Simulation summary

The 24 Ga atoms in amorphous InGaO_x (In/Ga = 2/1) (pristine structure from quench run 7) was studied in LAK on r²SCAN geometries (remark: such values missed their lab check; a learned potential made the glass), where its absolute gallium-71 quadrupolar coupling C_Q averaged over all gallium atoms equals 19.5 MHz, its average magnitude of C_Q(⁷¹Ga) for the 14 Ga atoms bonded to 4 O equals 21.3 MHz and its average magnitude of C_Q(⁷¹Ga) for the 10 Ga atoms bonded to 5 O equals 16.9 MHz.